Formula  Space group  Method  Result  expt.
monoclinic Ca2(O2)F2  C2/m  r2SCAN meta-GGA  theoretical density 3.18 g/cm3; signed distance to the hull of all other phases (positive above) 5 meV per atom; crystal binding energy relative to isolated atoms 5.13 eV per atom  -
hexagonal Ba2Mg2CuP3  P6_3/mmc  r2SCAN+rVV10  theoretical density 4.12 g/cm3; signed distance to the hull of all other phases (positive above) 8 meV per atom; crystal binding energy relative to isolated atoms 3.89 eV per atom  -
trigonal Mg2In2Te5  P-3m1  r2SCAN+rVV10  theoretical density 5.23 g/cm3; signed distance to the hull of all other phases (positive above) 21 meV per atom; crystal binding energy relative to isolated atoms 3.04 eV per atom  -
Ba2Bi2Te5  P-3m1  vdW-DF-cx  theoretical density 6.57 g/cm3; signed distance to the hull of all other phases (positive above) 59 meV per atom  -
rhombohedral Sr4PtO6  R-3c  r2SCAN+rVV10  theoretical density 6.60 g/cm3; signed distance to the hull of all other phases (positive above) -83 meV per atom; crystal binding energy relative to isolated atoms 5.37 eV per atom  -
shandite-type Ni3Sn2S2  R-3m  r2SCAN meta-GGA  theoretical density 6.93 g/cm3; signed distance to the hull of all other phases (positive above) 0 meV per atom; density of states at the Fermi energy 0.40 per eV per atom  density 6.97 g/cm³ (rhombohedral, calculated from X-ray cell)
cubic Ho4RhIn  F-43m  r2SCAN meta-GGA  theoretical density 9.41 g/cm3; signed distance to the hull of all other phases (positive above) -12 meV per atom; density of states at the Fermi energy 0.44 per eV per atom  -
trigonal HfTiInN  P-3m1  r2SCAN meta-GGA  theoretical density 9.46 g/cm3; signed distance to the hull of all other phases (positive above) 15 meV per atom; crystal binding energy relative to isolated atoms 5.72 eV per atom; density of states at the Fermi energy 0.41 per eV per atom  -
NbAsO5  C2/c  r2SCAN+rVV10  theoretical density 5.52 g/cm3; signed distance to the hull of all other phases (positive above) 45 meV per atom; crystal binding energy relative to isolated atoms 5.55 eV per atom  -
orthorhombic Sc5Si2Se2  Cmce  r2SCAN meta-GGA  theoretical density 4.20 g/cm3; signed distance to the hull of all other phases (positive above) 35 meV per atom; crystal binding energy relative to isolated atoms 5.09 eV per atom; density of states at the Fermi energy 0.57 per eV per atom  -
Mg3VO4  P2/c  r2SCAN+U  theoretical density 4.11 g/cm3; signed distance to the hull of all other phases (positive above) 4 meV per atom  -
orthorhombic Cu2SnTeS2  Imm2  r2SCAN meta-GGA  theoretical density 5.36 g/cm3; signed distance to the hull of all other phases (positive above) 48 meV per atom; crystal binding energy relative to isolated atoms 3.52 eV per atom  -
cubic BiPtSe  P2_13  r2SCAN+rVV10  theoretical density 11.80 g/cm3; signed distance to the hull of all other phases (positive above) -32 meV per atom; crystal binding energy relative to isolated atoms 4.15 eV per atom; density of states at the Fermi energy 0.465 per eV per atom  -
orthorhombic Fe5Ir7  Cmmm  r2SCAN meta-GGA  theoretical density 16.78 g/cm3; signed distance to the hull of all other phases (positive above) 112 meV per atom; crystal binding energy relative to isolated atoms 6.16 eV per atom; density of states at the Fermi energy 0.71 per eV per atom  -
rhombohedral GdThAs2  R-3m  r2SCAN meta-GGA  theoretical density 8.50 g/cm3; signed distance to the hull of all other phases (positive above) 2 meV per atom; crystal binding energy relative to isolated atoms 5.61 eV per atom; density of states at the Fermi energy 0.39 per eV per atom  -
In2Si2O7  C2/m  r2SCAN meta-GGA  theoretical density 5.01 g/cm3; signed distance to the hull of all other phases (positive above) -22 meV per atom; crystal binding energy relative to isolated atoms 5.58 eV per atom  density 5112 kg/m³
Li4Ba3As4  Immm  r2SCAN meta-GGA  theoretical density 4.58 g/cm3; signed distance to the hull of all other phases (positive above) -3 meV per atom; crystal binding energy relative to isolated atoms 3.29 eV per atom  -
Zr2Se3S  Pm  r2SCAN+rVV10  theoretical density 5.00 g/cm3; signed distance to the hull of all other phases (positive above) 1 meV per atom; crystal binding energy relative to isolated atoms 5.48 eV per atom  -
trigonal Dy2Rh3In  P-3m1  r2SCAN meta-GGA  theoretical density 11.25 g/cm3; signed distance to the hull of all other phases (positive above) 19 meV per atom; density of states at the Fermi energy 0.32 per eV per atom  -
D023 MnPd3  I4/mmm  r2SCAN meta-GGA  theoretical density 10.44 g/cm3; signed distance to the hull of all other phases (positive above) -4 meV per atom; crystal binding energy relative to isolated atoms 4.24 eV per atom; density of states at the Fermi energy 0.77 per eV per atom  -
cubic Tb7Se8  Fm-3m  r2SCAN meta-GGA  theoretical density 7.62 g/cm3; signed distance to the hull of all other phases (positive above) -1 meV per atom; density of states at the Fermi energy 0.34 per eV per atom  -
trigonal Rh2Ag  P-3m1  r2SCAN meta-GGA  theoretical density 11.72 g/cm3; signed distance to the hull of all other phases (positive above) 160 meV per atom; crystal binding energy relative to isolated atoms 4.42 eV per atom; density of states at the Fermi energy 1.01 per eV per atom  -
orthorhombic Nb12GaSn3  Pmmm  r2SCAN meta-GGA  theoretical density 8.74 g/cm3; signed distance to the hull of all other phases (positive above) 19 meV per atom; crystal binding energy relative to isolated atoms 5.81 eV per atom; density of states at the Fermi energy 1.49 per eV per atom  -
tapiolite FeTa2O6  -  r2SCAN meta-GGA  theoretical density 8.21 g/cm3; signed distance to the hull of all other phases (positive above) -14 meV per atom; crystal binding energy relative to isolated atoms 6.92 eV per atom  density 7.9 g/cm³ (tapiolite, 298 K)
monoclinic ordered AgGaSe0.5S1.5  C2  r2SCAN meta-GGA  theoretical density 4.94 g/cm3; signed distance to the hull of all other phases (positive above) 3 meV per atom; crystal binding energy relative to isolated atoms 3.46 eV per atom  -
RhAuBi4  P4/mmm  r2SCAN+rVV10  theoretical density 11.93 g/cm3; signed distance to the hull of all other phases (positive above) 30 meV per atom; crystal binding energy relative to isolated atoms 3.39 eV per atom; density of states at the Fermi energy 0.33 per eV per atom  -
cubic MoIn4  Im-3m  r2SCAN+rVV10  theoretical density 7.27 g/cm3; crystal binding energy relative to isolated atoms 3.35 eV per atom; density of states at the Fermi energy 0.07 per eV per atom  -
NiTiTeO6  P-31c  r2SCAN+U  theoretical density 5.56 g/cm3; signed distance to the hull of all other phases (positive above) 56 meV per atom  -
ferroelectric LiNbO3  R3c  r2SCAN meta-GGA  theoretical density 4.64 g/cm3; signed distance to the hull of all other phases (positive above) -27 meV per atom; crystal binding energy relative to isolated atoms 6.09 eV per atom  density 4.7 g/cm³ (single crystal, Li-deficient)
BaZn2Sb2  Pnma  r2SCAN meta-GGA  theoretical density 6.09 g/cm3; signed distance to the hull of all other phases (positive above) -65 meV per atom; crystal binding energy relative to isolated atoms 2.69 eV per atom  -
monoclinic LiInGe2O6  C2/c  r2SCAN meta-GGA  theoretical density 4.98 g/cm3; signed distance to the hull of all other phases (positive above) 5 meV per atom; crystal binding energy relative to isolated atoms 4.80 eV per atom  -
tetragonal Sr3FeMoO7  I4mm  r2SCAN+U  theoretical density 5.40 g/cm3; signed distance to the hull of all other phases (positive above) 6 meV per atom  -